Compound	Space group	System	Functional	Remark	Result
BaSrTe2 (11-20) surface	No. 160	11.7 Å slab	DFT-LDA	doubtful: it includes the strain energy of another functional's geometry	surface energy σ 0.58 J/m²
Hf4MnFe3	No. 123	-	PET-OMat-S (machine-learned potential)	-	Hill-averaged shear modulus G_H 78.37 GPa; Hill-averaged Young's modulus 203.2 GPa; elastic stiffness coefficient c11 323.1 GPa; elastic stiffness coefficient c12 91.16 GPa; elastic stiffness coefficient c13 87.14 GPa; elastic stiffness coefficient c33 320.1 GPa
YHfCoAs2	No. 186	neutral As-on-Co antisite defect, 30-atom cell, chemical potentials of the pure elements	PET-OMat-S+D3(BJ) (machine-learned potential)	-	formation enthalpy 2.59 eV
Mg2Sc3Pd4	-	(0001)-oriented slab, around 9 Å in thickness, indices relative to the ordered structure's axes	GGA-PBEsol	-	cell parameter a 4.544 Å; mean nearest-neighbor separation 2.680 Å; thickness between the outermost atoms 7.146 Å
Bi5SbS4Te5	No. 8	isolated sheet, 1-layer slab	r2SCAN+D3(BJ)	-	conduction band minimum below the vacuum level 4.59 eV
WSi	P4/nmm	(101) surface, 11.0 Å film	HSE06 hybrid DFT	-	mean density of states in a window of roughly ±0.2 eV centred on E_F 0.214 states/eV per atom
LuHOSe	P21/m	(010) surface, 3.9 Å film	r2SCAN meta-GGA	-	conduction band minimum below the vacuum level 1.81 eV
Nb8Ge	No. 69	-	HSE06 hybrid DFT	-	mean density of states in a window of roughly ±0.4 eV centred on E_F 0.765 states/eV per atom
rock-salt InP	No. 225	substitutional Pd impurity at the In site, 1-in-16 replacement	BLYP	doubtful: it includes the strain energy of another functional's geometry	substitutional energy -0.43 eV
W3MoCu2Al10	P4/mmm	Ge substituting for Al (next to 6 Al, 2 Cu, 1 Mo and 3 W), 1 in 20	r2SCAN meta-GGA	-	mean density of states in a window of roughly ±0.4 eV centred on E_F 0.191 states/eV per atom
Ti3WGeSi7	No. 3	neutral Si vacancy (site 5 of 7), 36-atom cell, chemical potentials of the pure elements	SevenNet-l3i5 (machine-learned potential)	-	formation enthalpy 1.49 eV
Y2Pt8P	No. 8	-	GGA-PBEsol	-	mean density of states in a window of roughly ±0.4 eV centred on E_F 0.447 states/eV per atom
La2PdZnAs2O2	No. 115	neutral La vacancy, supercell of 32 atoms	GGA-PBEsol	-	mean density of states in a window of roughly ±0.4 eV centred on E_F 0.380 states/eV per atom
Cr23C6	No. 225	substitutional Ga impurity at the Cr site (4-fold site), 1-in-23 replacement	r2SCAN meta-GGA	-	cell parameter a 10.52 Å; average distance from the dopant site to its 4 nearest neighbors 2.587 Å; atomic volume change ΔΩ/Ω_0 1.068 %
Cd3ZnS3Se	No. 38	neutral S-on-Se antisite defect, supercell of 32 atoms	r2SCANh	-	theoretical widest DOS gap near the Fermi level E_F 1.938 eV; theoretical HOMO-LUMO gap 1.938 eV
CuHg2InS4	Pmn21	Ni substituting for Cu, 1 in 4	r2SCAN meta-GGA	-	total spin moment m_s of the cell 1.074 Bohr magnetons; highest spin magnetic moment among all atomic sites 0.948 Bohr magnetons
Sr3As2	No. 71	-	HSE06 hybrid DFT	-	theoretical band gap E_g 0.70 eV
BaIrPdO6 (11-20) surface	No. 149	7.8 Å slab	r2SCAN meta-GGA	-	total magnetic moment per atom 0.04 μ_B/atom
HfAgZn14	Amm2	neutral Ag-on-Zn antisite (next to 11 Zn), 32-atom cell	HSE06 hybrid DFT	-	mean density of states in a window of roughly ±0.4 eV centred on E_F 0.241 states/eV per atom
Zr2TiTe6	-	neutral Ti-on-Zr antisite defect in a sheet, 27-atom cell, chemical potentials of the pure elements	HSE06 hybrid DFT	doubtful: it includes the strain energy of another functional's geometry	formation enthalpy 0.76 eV
YPtAg2 (100) surface	No. 139	4.0 Å slab	r2SCAN+SOC	-	surface energy σ 1.33 J/m²
BaBi2O4	C2/m	-	r2SCAN+D3(BJ)	-	average layer-to-layer distance 9.821 Å
Rh7Co2	P-31m	(10-10) surface, 7.9 Å film	GGA-PBEsol	not the ground state	surface energy σ 2.70 J/m²
Zr2TaGe2	P4/mbm	-	GGA-PBEsol	-	cell volume per atom 17.9 A^3/atom
Sc5AlN6	No. 47	neutral Sc vacancy (site 3 of 3), supercell of 48 atoms	r2SCAN meta-GGA	doubtful: the moment doesn't fit the electron count, so bands are partly filled on this k-mesh	total spin moment m_s of the cell 1.22 Bohr magnetons; highest spin magnetic moment among all atomic sites 0.225 Bohr magnetons
CoSn	Pm-3m	-	PBEsol+DMFT	-	largest screened d-shell local moment in the paramagnetic phase 0.347 Bohr magnetons; largest unscreened (instantaneous) d-shell local moment 1.351 Bohr magnetons; quasiparticle mass enhancement factor m*/m_b 1.601
Hf2TiSnS8	No. 12	-	optB88-vdW	-	directional harmonic mean hole mass ⟨1/m_h*⟩⁻¹ 0.672 m_e
MgCu2V2O8	C2/m	P substituting for O (next to 2 Cu and 1 V), 1 in 16	GGA-PBEsol	not the ground state	cell parameter a 9.999 Å; lattice constant b 5.661 Å; cell parameter along the c axis 6.009 Å; average distance from the dopant site to its 3 nearest neighbors 2.232 Å; atomic volume change ΔΩ/Ω_0 -1.072 %
NiHfAs2	No. 62	-	GGA-PBEsol	-	mean density of states in a window of roughly ±0.4 eV centred on E_F 0.491 states/eV per atom; Hill-averaged shear modulus G_H 61.42 GPa; Hill-averaged Young's modulus 159.5 GPa; isotropic Poisson ratio (VRH) 0.298; polycrystalline longitudinal elastic wave velocity v_l 4.635 km s⁻¹; polycrystalline transverse sound velocity 2.484 km s⁻¹
AgHS	C2/m	-	r2SCAN meta-GGA	-	cell parameter a 7.616 Å; lattice constant b 4.391 Å; cell parameter along the c axis 6.120 Å
UFe5Si3	No. 123	substitutional In impurity at the Si site (8-fold site), 1-in-12 replacement	GGA-PBEsol	doubtful	cell parameter a 3.904 Å; cell parameter along the c axis 7.488 Å; average distance from the dopant site to its 8 nearest neighbors 2.548 Å; atomic volume change ΔΩ/Ω_0 2.113 %
TaPt9Ga2	No. 123	-	SG4	-	mean density of states in a window of roughly ±0.4 eV centred on E_F 0.416 states/eV per atom